Simulation summary

Formula & Symmetry & System & Functional & Remark & Result \\
\hline
C24H16F4I2N2 & P-1 & +2.4% uniaxial strain along [010], other dimensions held & HSE06+D3(BJ) & - & calculated band gap 4.2 eV \\
trigonal InB$_{7}$P$_{6}$As$_{2}$ & P3m1 & - & HSE06+D3(BJ) & - & calculated band gap 0.0 eV \\
trigonal Pt$_{2}$In$_{3}$ & P-3m1 & uniaxial strain ∥ [0001]: -4.5% & vdW-DF-cx & - & volume 20 Å³ per atom \\
orthorhombic NiSe & Cmcm & - & SCAN & - & density of states within about 0.4 eV of the Fermi level 0.658 states/eV per atom \\
tetragonal Hf$_{5}$RhCo$_{4}$ & P4/mmm & - & RPA@r2SCAN & - & formation energy -0.4 eV per atom \\
orthorhombic BaGa$_{2}$Se$_{2}$Te$_{2}$ & Cccm & - & DFT-r2SCAN & - & transverse speed of sound in a polycrystal 1.748 km/s; elastic Debye temperature 180.2 K \\
tetragonal In$_{2}$AlN$_{3}$ & I4/mmm & - & r2SCAN-L & - & volume 11 Å³ per atom \\
orthorhombic LiCuAg$_{2}$Cl$_{4}$ & Amm2 & - & DFT-HSE06 & doubtful: it includes the strain energy of another functional's geometry & energy relative to the I-42m order -0.264 meV/atom \\